crystal	method	result
Pm-3m BaZrO3(100) on F-43m AlP(110)	r²SCAN+rVV10 with HSE06 band edges	valence band discontinuity ΔE_v (positive if higher in BaZrO3) -2.18 eV; conduction band discontinuity ΔE_c (positive if higher in BaZrO3) 0.229 eV
rhombohedral GeTe(11-20) on top of Cs2HgO2(001)	r²SCAN+rVV10 with HSE06 band edges	valence band discontinuity ΔE_v (positive if higher in GeTe) 1.79 eV; conduction band discontinuity ΔE_c (positive if higher in GeTe) -0.908 eV